hydrogenated a-Si containing 10 atomic percent hydrogen (represented by H₁₂Si₁₀₈), reaction Si-H + H2S → Si-SH + H2 of one molecule with one Si-H bond, at one 1.5 Å bond picked for a low transition state, with the attacked Si bonded to 1 H and 3 Si, and the leaving H to 1 Si, before the molecule comes; r²SCAN+rVV10 (remark: a learned potential made the glass); net atomic charge on the attacked Si (Bader): 0.66 e; leaving H Bader charge: -0.64 e
OH-containing amorphous SiO₂ (OH/Si molar ratio 1/6, cell composition Si₃₆O₇₅H₆), reaction Si-O + CH3OH → Si-OCH3 + H-O of one molecule with one Si-O bond, before the reactant molecule is introduced, at a 1.64 Å bond chosen as representative, target Si bound to 4 O, leaving-group O shared by 2 Si with a bridging angle of 132°; r²SCAN+rVV10 (remark: the glass is a bond-switching model); net atomic charge on the attacked Si (Bader): 3.27 e; leaving O Bader charge: -1.63 e
fluorosilicate glass (SiOF) with 7% F (modelled as Si36F8O68), reaction Si-O + H2S → Si-SH + H-O of one molecule with one Si-O bond, at one 1.63 Å bond picked for a low product, with the attacked Si bonded to 4 O, and the leaving O to 2 Si at an angle of 128° to the bond, in the product; r²SCAN+rVV10 (remark: the glass is a bond-switching model); net atomic charge on the attacked Si (Bader): 3.14 e; leaving O Bader charge: -1.47 e; net Bader charge on the reacting molecule's S: -0.64 e; net atomic charge of the transferred H from Bader analysis: 0.67 e
vitreous Al₂SiO₅, reaction Si-O + H2 → Si-H + H-O of one molecule with one Si-O bond, 1.57 Å Si–O bond, the one site taken for a low TS, attacked Si neighbours 4 O, leaving O neighbours 1 Si and 1 Al, 147° to the bond, IS with the molecule adjacent; r²SCAN+rVV10 (remark: a learned potential made the glass); net atomic charge on the attacked Si (Bader): 3.24 e; leaving O Bader charge: -1.62 e; q_Bader(attacking H of the molecule): -0.05 e; net atomic charge of the transferred H from Bader analysis: 0.04 e
vitreous Si₄O₅N₂, reaction Si-N + HBr → Si-Br + H-N of one molecule with one Si-N bond, before the molecule arrives, at one 1.62 Å bond selected for its low-energy transition state, attacked Si coordinated to 4 N, leaving N to 2 Si at 142° to that bond; r²SCAN+rVV10 (remark: a learned potential made the glass); net atomic charge on the attacked Si (Bader): 3.09 e; leaving N Bader charge: -2.23 e
amorphous HfSiO4, reaction Si-O + HCl → Si-Cl + H-O of one molecule with one Si-O bond, at one 1.65 Å bond picked as typical, with the attacked Si bonded to 4 O, and the leaving O to 1 Si and 2 Hf at angles of 125° and 137° to the bond, before the molecule comes; r²SCAN+rVV10 (remark: a learned potential made the glass); net atomic charge on the attacked Si (Bader): 3.24 e; leaving O Bader charge: -1.48 e
a-SiCN:H (21 at.% H, Si₄₆N₃₂C₂₆H₂₈), reaction Si-H + H2 → Si-H + H2 of one molecule with one Si-H bond, at one 1.47 Å bond picked for a low transition state, with the attacked Si bonded to 1 H, 2 N and 1 C, and the leaving H to 1 Si, with the molecule beside it, before it reacts; r²SCAN+rVV10 (remark: the glass is a bond-switching model); net atomic charge on the attacked Si (Bader): 2.85 e; leaving H Bader charge: -0.67 e; q_Bader(attacking H of the molecule): -0.04 e; net atomic charge of the transferred H from Bader analysis: 0.01 e
densified amorphous SiO2, reaction Si-O + H2 → Si-H + H-O of one molecule with one Si-O bond, at one 1.65 Å bond picked for a low transition state, with the attacked Si bonded to 4 O, and the leaving O to 2 Si at an angle of 124° to the bond, at the transition state; r²SCAN+rVV10 (remark: the glass is a bond-switching model); net atomic charge on the attacked Si (Bader): 3.20 e; leaving O Bader charge: -1.54 e; q_Bader(attacking H of the molecule): -0.55 e; net atomic charge of the transferred H from Bader analysis: 0.52 e
amorphous SiOₓ with x = 1.5 (modelled as Si44O66), reaction Si-O + H2 → Si-H + H-O of one molecule with one Si-O bond, at one 1.66 Å bond picked for a low transition state, with the attacked Si bonded to 2 O and 2 Si, and the leaving O to 2 Si at an angle of 147° to the bond, at the transition state; r²SCAN+rVV10 (remark: the glass is a bond-switching model); net atomic charge on the attacked Si (Bader): 1.70 e; leaving O Bader charge: -1.52 e; q_Bader(attacking H of the molecule): -0.57 e; net atomic charge of the transferred H from Bader analysis: 0.54 e
Si₄₀C₄₄H₆₀ model of a-SiC:H at 42 at% H, reaction Si-CH3 + HBr → Si-Br + CH4 of one molecule with one Si-CH3 bond, at one 1.89 Å bond picked for a low product, with the attacked Si bonded to 4 C, and the leaving C to 3 H and 1 Si at angles of 104°, 109° and 122° to the bond, before the molecule comes; r²SCAN+rVV10 (remark: the glass is a bond-switching model); net atomic charge on the attacked Si (Bader): 2.79 e; leaving C Bader charge: -0.72 e
vitreous ZrSiO₄, reaction Si-O + H2 → Si-H + H-O of one molecule with one Si-O bond, product end of the path, representative 1.67 Å Si–O bond, Si with 4 O, departing O with 1 Si and 2 Zr at 126° and 129° to the bond; r²SCAN+rVV10 (remark: a learned potential made the glass); net atomic charge on the attacked Si (Bader): 3.12 e; leaving O Bader charge: -1.32 e; q_Bader(attacking H of the molecule): -0.65 e; net atomic charge of the transferred H from Bader analysis: 0.58 e
SiCO glass without hydrogen (carbon content 9 at.%, represented by Si₄₂C₁₀O₆₄), reaction Si-O + H2S → Si-SH + H-O of one molecule with one Si-O bond, single typical bond, r = 1.66 Å, empty glass: target Si bonded to 3 O and 1 C, leaving O to 2 Si, inclined 129° to the bond; r²SCAN+rVV10 (remark: the glass is a bond-switching model); net atomic charge on the attacked Si (Bader): 3.14 e; leaving O Bader charge: -1.63 e
organosilicate glass (SiCOH) with one methyl group to each Si (modelled as Si22C22O33H66), reaction Si-CH3 + H2S → Si-SH + CH4 of one molecule with one Si-CH3 bond, at one 1.84 Å bond picked as typical, with the attacked Si bonded to O at 1.63, O at 1.63, O at 1.63 and C at 1.84 Å, and the leaving C to 3 H and 1 Si at angles of 111°, 111° and 111° to the bond, at the transition state; r²SCAN+rVV10 (remark: the glass is a bond-switching model); net atomic charge on the attacked Si (Bader): 3.14 e; leaving C Bader charge: -0.50 e; net Bader charge on the reacting molecule's S: -0.48 e; net atomic charge of the transferred H from Bader analysis: 0.10 e
silicon-rich hydrogenated amorphous silicon nitride (SiN:H) with 13% H (modelled as Si52N56H16), reaction Si-H + HCl → Si-Cl + H2 of one molecule with one Si-H bond, at one 1.5 Å bond picked for a low transition state and for a low product, with the attacked Si bonded to 1 H, 2 N and 1 Si, and the leaving H to 1 Si, with the molecule beside it, before it reacts; r²SCAN+rVV10 (remark: the glass is a bond-switching model); net atomic charge on the attacked Si (Bader): 2.09 e; leaving H Bader charge: -0.63 e; net Bader charge on the reacting molecule's Cl: -0.43 e; net atomic charge of the transferred H from Bader analysis: 0.35 e
porous organosilicate glass (SiCOH) with a CH3:Si ratio of 2:3 (Si₂₇C₁₈O₄₅H₅₄ model), reaction Si-O + H2S → Si-SH + H-O of one molecule with one Si-O bond, reactant state with the molecule at the site, one scissile bond of 1.61 Å picked for a low-energy TS, attacked Si centre bearing 4 O, departing O bearing 2 Si at 146° to the scissile bond; r²SCAN+rVV10 (remark: the glass is a bond-switching model); net atomic charge on the attacked Si (Bader): 3.27 e; leaving O Bader charge: -1.65 e; net Bader charge on the reacting molecule's S: 0.03 e; net atomic charge of the transferred H from Bader analysis: 0.02 e
a-SiOCN (11 at.% H, Si₄₀O₄₀N₁₈C₁₀H₁₄ supercell), reaction Si-C + HBr → Si-Br + H-C of one molecule with one Si-C bond, transition state for one representative 1.84 Å Si–C bond, attacked Si coordinated by 1 O and 3 C, leaving C by 2 H and 2 Si at 105°, 109° and 114° to that bond; r²SCAN+rVV10 (remark: the glass is a bond-switching model; the highest of 2 saddles; a higher saddle may lie on the way); net atomic charge on the attacked Si (Bader): 2.63 e; leaving C Bader charge: -0.77 e; net Bader charge on the reacting molecule's Br: -0.66 e; net atomic charge of the transferred H from Bader analysis: 0.03 e